DFT results

1. Ba2MgAs2 in Cmc21, Sr substituting for Ba (7-fold site), 1 in 12: DFT-PBEsol ΔE<sub>sub</sub> -0.07 eV
2. CuAuPd<sub>4</sub> (101) surface in P4/mmm, 10.7-Å-thick slab: HSEsol density of electronic states g(E) within roughly 0.2 eV on either side of the Fermi level 0.610 states/eV per atom
3. AlMn<sub>2</sub>Si (110) surface in P4/mmm, 4.1-Å-thick slab: DFT (LDA) vacuum work function 4.81 eV
4. Ca8Pd3Au3Zn2 in Fmm2: r2SCAN+rVV10 formation enthalpy -0.63 eV atom⁻¹
5. YSeF in P4/nmm, neutral F vacancy, simulation box of 24 atoms: DD-RSH-CAM theoretical widest band gap in the vicinity of the Fermi level 0.754 eV, theoretical energy separation between the highest filled and lowest empty states 0.646 eV, total spin moment per cell 1 Bohr magnetons, largest single-site spin moment (m<sub>max</sub>) 0.054 Bohr magnetons
6. PtMgO<sub>3</sub> (11-20) surface in R3c, 5.2-Å-thick slab: BEEF-vdW (remark: doubtful: it includes the strain energy of another functional's geometry) specific surface energy 1.57 J m-2
7. BiSb<sub>3</sub>P<sub>4</sub>S<sub>4</sub> in P1: rVV10 harmonic mean of the directional hole effective masses 0.361 m_0, modulus of rigidity (Hill average) 12.11 GPa, aggregate Young's modulus Y (VRH) 30.54 GPa, highest Γ-point phonon frequency of the simulation cell 433.1 cm^-1, enthalpy of mixing ΔH<sub>mix</sub> from the P1 end members SbPS and BiPS 2.368 meV atom⁻¹, Poisson's ratio (Voigt–Reuss–Hill average) 0.262
8. SnBa<sub>5</sub>Ge<sub>2</sub> in Fmmm, Si on the Ge site, site fraction 1/8: DFT-PBEsol density of electronic states g(E) within roughly 0.4 eV on either side of the Fermi level 0.599 states/eV per atom
9. Zn4SSeTe2 in I-4, Sb at the Se position, 1 out of 4: DFT (r2SCAN) (remark: doubtful) total spin moment per cell 0.334 Bohr magnetons, largest single-site spin moment (m<sub>max</sub>) 0.085 Bohr magnetons
10. Na2ScCrO4 in P2/m: r2SCAN+rVV10 theoretical widest band gap in the vicinity of the Fermi level 2.453 eV, theoretical energy separation between the highest filled and lowest empty states 2.453 eV
11. Zr<sub>4</sub>Hf<sub>4</sub>Sc<sub>3</sub> in Immm: DFT (r2SCAN) formation enthalpy 0.05 eV atom⁻¹
12. Cu2ZrTe3 in C2/m: DFT-PBEsol (remark: doubtful: it relaxed to a cell whose proportions differ from the given one's by over 8%) density of electronic states g(E) within roughly 0.4 eV on either side of the Fermi level 0.148 states/eV per atom
13. Ti<sub>3</sub>Tl<sub>3</sub>Cs<sub>6</sub>Br<sub>16</sub>Cl<sub>2</sub> in I4mm, long dopant–dopant distance: r2SCAN+rVV10 total spin moment per cell 3 Bohr magnetons, largest single-site spin moment (m<sub>max</sub>) 0.906 Bohr magnetons
14. AgCuGa4 in P4/mmm, (101) surface, 3.4 Å film: hybrid DFT (HSE06) theoretical bandgap energy 0.00 eV
15. PdMn<sub>7</sub>N<sub>2</sub> in P4/mmm, Cl on the N site, site fraction 1/8: HSE03 largest single-site spin moment (m<sub>max</sub>) 4.151 Bohr magnetons
16. RhAuO<sub>2</sub> (10-10) surface in P6<sub>3</sub>/mmc, 13.3-Å-thick slab: DFT-PBEsol (remark: doubtful) vacuum work function 4.95 eV